{"formula": "COOH on Cl-precovered Mo(110) (5.3 Cl/nm²)", "case": "1.12 nm² cell", "xc": "rev-vdW-DF2", "q_Bader(ads) [e]": -1.00, "adsorbate-induced work function change [eV]": -0.18, "highest harmonic vibrational frequency of the adsorbate [cm^-1]": 3536}
{"formula": "HCHO/Ir(111), clean surface", "case": "coverage 0.98 per nm², intact", "xc": "r²SCAN+rVV10", "remark": "at best metastable, as a reacted form is lower in r2SCAN+rVV10", "total Bader charge summed over the adsorbate atoms, net of nuclear charge [e]": -0.48, "work function shift upon adsorption [eV]": -0.28}
{"formula": "Ru(tmm) adsorbed on Ru(0001) precovered with 11.8 O per nm²", "case": "1.02 nm² cell, tmm: trimethylenemethane", "xc": "rev-vdW-DF2", "q_Bader(ads) [e]": 0.63, "adsorbate-induced work function change [eV]": -1.28, "highest harmonic vibrational frequency of the adsorbate [cm^-1]": 3139}
{"formula": "HfCl4/W(110), clean surface", "case": "coverage 0.88 per nm², intact", "xc": "r²SCAN+rVV10", "total Bader charge summed over the adsorbate atoms, net of nuclear charge [e]": -0.65, "work function shift upon adsorption [eV]": 0.20}
{"formula": "Co(tmeda) adsorbed on Al/Co-terminated CoAl(110)", "case": "tmeda: tetramethylethylenediamine", "xc": "rev-vdW-DF2", "q_Bader(ads) [e]": 0.14, "change in work function due to adsorption of one adsorbate per 0.91 nm² [eV]": -2.17, "highest harmonic vibrational frequency of the adsorbate [cm^-1]": 3020}
{"formula": "SiH3(NEt2) adsorbed on fluorinated monoclinic HfO2(-111), with 18.3 F per nm²", "case": "coverage 0.76 per nm², intact", "xc": "r²SCAN+rVV10", "remark": "the surface is metastable, as it has a lower form; a bond of the surface opens", "total Bader charge summed over the adsorbate atoms, net of nuclear charge [e]": 0.16, "vacuum level shift ΔE_vac due to adsorption [eV]": -0.67}
{"formula": "Ni(cyclo[C(CHCH3)CHCHCHCH]) adsorbed on Si-terminated NiSi2(111)", "xc": "rev-vdW-DF2", "remark": "a bond is so stretched that an adsorbate may be little more than its pieces", "q_Bader(ads) [e]": -1.18, "change in work function due to adsorption of one adsorbate per 1.15 nm² [eV]": -0.57, "highest harmonic vibrational frequency of the adsorbate [cm^-1]": 3130}
{"formula": "InMe3 adsorbed on amorphous SiO2 with 4.1 Si-CH3 per nm²", "case": "coverage 0.69 per nm², intact", "xc": "r²SCAN+rVV10", "remark": "one small patch, and a learned potential made the glass; at best metastable, as a reacted form is lower in r2SCAN+rVV10", "total Bader charge summed over the adsorbate atoms, net of nuclear charge [e]": -0.01, "vacuum level shift ΔE_vac due to adsorption [eV]": 0.34}